First-principles data

At the r2SCAN level, a complex of a Zn-on-Ga substitution and a missing Ga atom in monoclinic gallium oxide (at the energy minimum of the migration path) (remark: the pair may not be bound; a rival form or path lies close; an unsure charge correction; not checked against measurements) shows a relaxation volume (charge -4, Fermi level at the valence band top) of 8.9 Å³ and a relaxation volume (charge -4, Fermi level at the conduction band bottom) of -20.0 Å³. According to r2SCAN, substitutional Cl (Cl_Ti) in the off-centre configuration in orthorhombic titanium disilicide (No. 70) (a shortest, b intermediate, c longest) has a relaxation volume (192-site supercell) of 12.1 Å³, a distance from the defect atom to the nearest Si atom of 2.29 Å, a displacement of the Cl defect atom from the center of its site of 1.03 Å and a Bader charge of the Cl defect atom of -0.89 e. According to r2SCAN (VASP), Ga-site Sb at the (111) ISF in cubic gallium arsenide (No. 216) (in the q = 0 charge state) has a relaxation volume (far from the fault) of 21.1 Å³. At the r2SCAN level, a complex of H in an interstitial position and H in an interstitial position in quartz-type germanium dioxide (lowest-energy structure taken separately for each charge) (remark: the pair may not be bound; not checked against measurements) shows a relaxation volume (charge +2, Fermi level at the valence band top) of -3.4 Å³, a relaxation volume (charge +2, Fermi level at the conduction band bottom) of 9.9 Å³, a slope of the formation energy with tensile biaxial strain in the (001) plane (charge +2, Fermi level at the valence band top) of 50 meV/%, a slope of the formation energy with tensile strain under uniaxial stress along [100] (charge +2, Fermi level at the valence band top, minimum over orientations) of 4 meV/% and a slope of the formation energy with tensile strain under uniaxial stress along [100] (charge +2, Fermi level at the valence band top, maximum over orientations) of 43 meV/%. According to PBEsol, Nb on Co's site in hcp Co (P63/mmc) (remark: the same calculation in RPBE missed its lab check) has a relaxation volume of 5.4 Å³, a slope of the formation energy with tensile biaxial strain in the (001) plane of -123 meV/% and a slope of the formation energy with tensile strain under uniaxial stress along [100] of -36 meV/%. At the PBEsol level, substitutional Ir in ruthenium (remark: this method missed its lab check) shows a relaxation volume of 0.7 Å³, a slope of the formation energy with tensile biaxial strain in the (001) plane of -18 meV/% and a slope of the formation energy with tensile strain under uniaxial stress along [100] of -6 meV/%. At the PBEsol level, a complex of substitutional Ti and a W vacancy in tungsten (at the energy minimum of the migration path) (remark: a rival form or path lies close; this method missed its lab check) shows a relaxation volume of -6.1 Å³. According to HSE06, Ga in an interstitial position in zinc-blende SiGe (ordered alloy, at the energy minimum of the migration path) (remark: not checked against measurements) has a relaxation volume (charge +1, Fermi level at the valence band top) of 18.2 Å³ and a relaxation volume (charge +1, Fermi level at the conduction band bottom) of 15.4 Å³. According to HSE06, a complex of a C-on-O substitution and a Mg-on-Hf substitution in polar orthorhombic hafnium oxide (No. 29) (lowest-energy structure taken separately for each charge) (remark: not checked against measurements) has a relaxation volume (charge +2, Fermi level at the valence band top) of 4.4 Å³, a relaxation volume (charge +2, Fermi level at the conduction band bottom) of 7.2 Å³, a slope of the formation energy with tensile biaxial strain in the (001) plane (charge +2, Fermi level at the valence band top) of -73 meV/% and a slope of the formation energy with tensile strain under uniaxial stress along [100] (charge +2, Fermi level at the valence band top) of -30 meV/%. According to RPBE, an Al-on-Ti substitution in titanium nitride (remark: not checked against measurements) has a relaxation volume of -1.8 Å³, a slope of the formation energy with tensile biaxial strain in the (001) plane of 45 meV/% and a slope of the formation energy with tensile strain under uniaxial stress along [100] of 18 meV/%. According to HSE06, interstitial C in 3C-SiC (F-43m) (in its lowest form at each charge) (remark: not checked against measurements) has a relaxation volume (charge +2, Fermi level at the valence band top) of 11.1 Å³, a relaxation volume (charge +2, Fermi level at the conduction band bottom) of 10.3 Å³, a slope of the formation energy with tensile biaxial strain in the (001) plane (charge +2, Fermi level at the valence band top, minimum over orientations) of -250 meV/%, a slope of the formation energy with tensile biaxial strain in the (001) plane (charge +2, Fermi level at the valence band top, maximum over orientations) of -141 meV/%, a slope of the formation energy with tensile strain under uniaxial stress along [110] (charge +2, Fermi level at the valence band top, minimum over orientations) of -132 meV/% and a slope of the formation energy with tensile strain under uniaxial stress along [110] (charge +2, Fermi level at the valence band top, maximum over orientations) of -75 meV/%. According to HSE06, a complex of H in an interstitial position and the O self-interstitial in low quartz (silica) (lowest-energy structure taken separately for each charge) (remark: not checked against measurements) has a relaxation volume (charge 0) of 21.5 Å³. At the HSE06 level, Na in an interstitial position in orthorhombic disilicon dinitride oxide (No. 36) (at the energy minimum of the migration path) (remark: not checked against measurements) shows a relaxation volume (charge +1, Fermi level at the valence band top) of 0.0 Å³ and a relaxation volume (charge +1, Fermi level at the conduction band bottom) of 9.3 Å³. According to DD-r2SCAN, N on Si's site next to interstitial Ni in diamond cubic Si (Fd-3m) (in its lowest form at each charge) has a relaxation volume (charge +1, Fermi level at the valence band top) of -12.4 Å³, a relaxation volume (charge +1, Fermi level at the conduction band bottom) of -15.1 Å³, a slope of the formation energy with tensile biaxial strain in the (001) plane (charge +1, Fermi level at the valence band top, minimum over orientations) of 79 meV/%, a slope of the formation energy with tensile biaxial strain in the (001) plane (charge +1, Fermi level at the valence band top, maximum over orientations) of 118 meV/%, a slope of the formation energy with tensile strain under uniaxial stress along [110] (charge +1, Fermi level at the valence band top, minimum over orientations) of -12 meV/% and a slope of the formation energy with tensile strain under uniaxial stress along [110] (charge +1, Fermi level at the valence band top, maximum over orientations) of 98 meV/%. According to DD-r2SCAN, interstitial Al in wurtzite AlN (P63mc) (in its lowest form at each charge) (remark: not checked against measurements) has a relaxation volume (charge 0) of 19.1 Å³, a slope of the formation energy with tensile biaxial strain in the (001) plane (charge 0) of -69 meV/%, a slope of the formation energy with tensile strain under uniaxial stress along [100] (charge 0, minimum over orientations) of -62 meV/% and a slope of the formation energy with tensile strain under uniaxial stress along [100] (charge 0, maximum over orientations) of -6 meV/%. According to PBEsol, interstitial Co in bixbyite In2O3 (Ia-3) (in the lowest form on its migration path) (remark: a rival form or path lies close; not checked against measurements) has a relaxation volume (charge +2, Fermi level at the valence band top) of 7.9 Å³ and a relaxation volume (charge +2, Fermi level at the conduction band bottom) of 18.6 Å³. According to PBEsol, an In-on-Ta substitution in theta-tantalum nitride (No. 187) (remark: not checked against measurements) has a relaxation volume of 4.3 Å³, a slope of the formation energy with tensile biaxial strain in the (001) plane of -130 meV/% and a slope of the formation energy with tensile strain under uniaxial stress along [100] of -46 meV/%. At the r2SCAN level, a complex of substitutional O and substitutional O in cubic carbon (No. 227) (lowest-energy structure taken separately for each charge) shows a relaxation volume (charge +2, Fermi level at the valence band top) of 3.0 Å³, a relaxation volume (charge +2, Fermi level at the conduction band bottom) of 4.7 Å³, a slope of the formation energy with tensile biaxial strain in the (001) plane (charge +2, Fermi level at the valence band top) of -152 meV/%, a slope of the formation energy with tensile strain under uniaxial stress along [110] (charge +2, Fermi level at the valence band top, minimum over orientations) of -170 meV/% and a slope of the formation energy with tensile strain under uniaxial stress along [110] (charge +2, Fermi level at the valence band top, maximum over orientations) of 20 meV/%. At the r2SCAN level, substitutional F (F_Si) in the off-centre configuration in hexagonal tantalum disilicide (No. 180) shows a relaxation volume (243-site supercell) of 2.8 Å³, a distance from the defect atom to the nearest Si atom of 1.80 Å, a displacement of the F defect atom from the center of its site of 0.98 Å and a Bader charge of the F defect atom of -0.92 e. At the RPBE level, a Co antisite on the Si site in CaF2-type cobalt disilicide (remark: not checked against measurements) shows a relaxation volume of 0.0 Å³, a change in the total moment from the defect of 2.0 μB, a slope of the formation energy with tensile biaxial strain in the (001) plane of 0 meV/% and a slope of the formation energy with tensile strain under uniaxial stress along [100] of 0 meV/%. According to DD-r2SCAN, the Zr self-interstitial in monoclinic zirconia (lowest-energy structure taken separately for each charge) (remark: not checked against measurements) has a relaxation volume (charge +3, Fermi level at the valence band top) of 18.5 Å³ and a relaxation volume (charge +3, Fermi level at the conduction band bottom) of 19.4 Å³. According to r2SCAN, O in an interstitial position in cubic rhodium aluminide (No. 221) has a relaxation volume (216-site supercell) of 12.8 Å³, a distance from the defect atom to the nearest Al atom of 1.72 Å and a Bader charge of the O defect atom of -1.58 e. At the r2SCAN level, F in an interstitial position in hexagonal lanthanum oxide (No. 164) (at the energy minimum of the migration path) (remark: not checked against measurements) shows a relaxation volume (charge -1, Fermi level at the valence band top) of 4.2 Å³ and a relaxation volume (charge -1, Fermi level at the conduction band bottom) of 3.9 Å³. According to r2SCAN, a N antisite on the Si site in β-silicon nitride (lowest-energy structure taken separately for each charge) (remark: not checked against measurements) has a relaxation volume (charge -1, Fermi level at the valence band top) of 1.4 Å³, a relaxation volume (charge -1, Fermi level at the conduction band bottom) of -0.9 Å³, a slope of the formation energy with tensile biaxial strain in the (001) plane (charge -1, Fermi level at the valence band top) of -37 meV/%, a slope of the formation energy with tensile strain under uniaxial stress along [100] (charge -1, Fermi level at the valence band top, minimum over orientations) of -77 meV/% and a slope of the formation energy with tensile strain under uniaxial stress along [100] (charge -1, Fermi level at the valence band top, maximum over orientations) of 50 meV/%.